Computed values

Crystal	Space group	System	Method	Remark	Result
Ni-Al compound Ni5Al	-	(010) thin film, thickness ≈ 11 Å, indexed as {110} in the underlying cubic cell, Cu substituted for the outermost Ni	HSE06	-	DOS within ~0.2 eV of EF 0.242 states/eV per atom; DOS spin polarization near EF -11.73 %; maximum local spin moment 0.814 μ_B
barium copper oxide Ba2CuO4	I4/mmm, #139	(001) surface plane, film thickness 12.8 Å	r2SCAN	-	DOS within ~0.2 eV of EF 0.548 states/eV per atom
Y4ZnC2Bi	P-6m2, #187	-	r2SCAN+SOC	-	DOS within ~0.2 eV of EF 0.734 states/eV per atom
Zr-Fe-Cu compound Zr3FeCu	C2/m, #12	(100) surface plane, film thickness 11.8 Å	r2SCAN+rVV10	-	DOS within ~0.2 eV of EF 0.884 states/eV per atom
Ba5Mg4Ga	-	(110) film, about 9 Å thick ({110} on the underlying cubic axes), with Sn for the outermost Ga	SG4	-	DOS within ~0.2 eV of EF 1.050 states/eV per atom
iridium cobalt germanide IrCoGe2	Fm-3m, #225	(110) surface plane, film thickness 6.3 Å	PBEsol	-	DOS within ~0.2 eV of EF 0.690 states/eV per atom; DOS spin polarization near EF -9.28 %; maximum local spin moment 0.621 μ_B
Sr-Mg-Ag-Al compound SrMgAgAl2	Imm2, #44	(010) surface plane, film thickness 9.0 Å	HSE06	doubtful	DOS within ~0.2 eV of EF 0.486 states/eV per atom
gold antimonide AuSb	Fm-3m, #225	(110) surface plane, film thickness 4.0 Å	HSE12s	-	DOS within ~0.2 eV of EF 0.665 states/eV per atom
Sr-Mg-Pt-Sn compound SrMgPt2Sn	I-4m2, #119	-	LDA	-	DOS within ~0.2 eV of EF 0.453 states/eV per atom
iron cobalt silicide Fe4CoSi	P4/mmm, #123	-	HISS	-	DOS within ~0.2 eV of EF 0.213 states/eV per atom; DOS spin polarization near EF -3.82 %; maximum local spin moment 3.241 μ_B
Sr-Ni-In compound SrNi4In2	I4/mcm, #140	(101) surface plane, film thickness 8.3 Å	r2SCAN+rVV10	-	DOS within ~0.2 eV of EF 0.801 states/eV per atom
tantalum germanide TaGe	P213, #198	(001) surface plane, film thickness 12.7 Å	HSE12	-	DOS within ~0.2 eV of EF 0.262 states/eV per atom
NbW2S5Te	Cm	sheet, 2 layers	HSE06+D3(BJ)	-	DOS within ~0.2 eV of EF 0.244 states/eV per atom
Pd-Au-Zn compound Pd3AuZn4	P4/mmm, #123	(110) surface plane, film thickness 10.2 Å	HSE06	doubtful	DOS within ~0.2 eV of EF 0.261 states/eV per atom
Sc-Ru-Co compound Sc3Ru2Co	P4/mmm, #123	(110) surface plane, film thickness 8.9 Å	HSE06	-	DOS within ~0.2 eV of EF 0.610 states/eV per atom
Zr-Ta-Fe compound Zr2TaFe	-	(110) thin film, around 9 angstroms thick, outermost iron swapped out for ruthenium	HSE06	-	DOS within ~0.2 eV of EF 0.684 states/eV per atom
nickel antimonide Ni3Sb	I4/mmm, #139	(100) surface plane, film thickness 7.3 Å	HSE06	-	DOS within ~0.2 eV of EF 0.665 states/eV per atom
V4ZnAlC2	P-6m2	(11-20) surface, 7.2 Å film	LDA	-	DOS within ~0.2 eV of EF 0.855 states/eV per atom
iron nickel telluride Fe2NiTe2	Ibam, #72	2D slab, number of layers: 1	LDA	-	DOS within ~0.2 eV of EF 1.010 states/eV per atom; DOS spin polarization near EF -26.10 %; maximum local spin moment 2.564 μ_B
scandium palladium germanide Sc2Pd2Ge3	Cmcm, #63	(010) surface plane, film thickness 8.8 Å	PBEsol	-	DOS within ~0.2 eV of EF 0.585 states/eV per atom
V-Al compound V5Al3	I-4m2, #119	-	HSEsol	-	DOS within ~0.2 eV of EF 0.414 states/eV per atom
LuAlSi	Cmcm	(100) surface, 7.9 Å film	HISS+SOC	doubtful	DOS within ~0.2 eV of EF 0.374 states/eV per atom
Fe-Pt-Ni compound Fe3Pt4Ni2	C2/m, #12	(001) surface plane, film thickness 7.6 Å	PBEsol	-	DOS within ~0.2 eV of EF 0.938 states/eV per atom; DOS spin polarization near EF -43.09 %; maximum local spin moment 3.212 μ_B
Pd-Hg compound PdHg	P213, #198	(001) surface plane, film thickness 7.8 Å	PBEsol	-	DOS within ~0.2 eV of EF 0.386 states/eV per atom
HfTiCu	P4/nmm	-	LDA	-	DOS within ~0.2 eV of EF 0.635 states/eV per atom
(10-10) Ti2GaC MAX phase surface	P63/mmc, #194	film thickness 7.9 Å	PBEsol	doubtful	DOS within ~0.2 eV of EF 0.652 states/eV per atom
titanium vanadium germanide Ti2VGe2	P4/mbm, #127	(100) surface plane, film thickness 13.1 Å	BEEF-vdW	-	DOS within ~0.2 eV of EF 0.738 states/eV per atom; DOS spin polarization near EF -5.74 %; maximum local spin moment 1.478 μ_B
Hf-Zr-Ru-Co compound HfZrRuCo	F-43m, #216	-	PBEsol	-	DOS within ~0.2 eV of EF 0.655 states/eV per atom; average electron speed at the Fermi level 3.764 10⁵ m/s; DOS spin polarization near EF 22.01 %; VRH shear modulus G 66.88 GPa; aggregate Young's modulus Y (VRH) 178.6 GPa; C11 274.1 GPa
Nb-W-Mo compound NbW4Mo5	P4/mmm, #123	(101) surface plane, film thickness 9.3 Å	HSEsol	-	DOS within ~0.2 eV of EF 0.631 states/eV per atom
Sr-Ir compound Sr2Ir	-	(110) thin film, roughly 8 angstroms thick	HSE06	-	DOS within ~0.2 eV of EF 0.638 states/eV per atom
ordered Sc2In0.5Al0.5	P-6m2, #187	-	PBEsol	-	DOS within ~0.2 eV of EF 1.365 states/eV per atom; VRH shear modulus G 44.97 GPa; aggregate Young's modulus Y (VRH) 112.1 GPa; C11 138.0 GPa; C12 63.91 GPa; C13 30.25 GPa
palladium telluride Pd2Te3	P-3m1, #164	(10-10) surface plane, film thickness 10.6 Å	HSE06	-	DOS within ~0.2 eV of EF 0.226 states/eV per atom